Simulation summary

hybrid DFT (HSE06) predicts that orthorhombic USn₂ (Cmmm, no. 65) has a theoretical energy gap of 0.00 eV.
v2-sregTM gives AlB2 (P6/mmm) a theoretical energy gap of 0.00 eV.